Computed values

Si substituting for Al neighboring an Al vacancy in alpha-Al₂O₃ (charge -1, spin 1/2, about C1 symmetry, nucleus: Al with 6 O at 1.83 to 1.97 Å, 1.87 Å from the atom with the most spin) was studied in HSE06 (remark: the isotropic part lacks core polarization), where its a_iso(²⁷Al) equals -24.1 MHz and its ²⁷Al anisotropic hyperfine constant b (A∥ = a + 2b) equals 1.26 MHz.
An aluminum–nitrogen divacancy in w-AlN (charge -1, spin 1/2, about Cs symmetry, nucleus: Al with 4 N at 1.88 to 1.90 Å, 3.02 Å from the atom with the most spin, mean of 2 alike) was studied in HSE06 (remark: the isotropic part lacks core polarization), where its a_iso(²⁷Al) equals 5.97 MHz and its ²⁷Al anisotropic hyperfine constant b (A∥ = a + 2b) equals 0.47 MHz.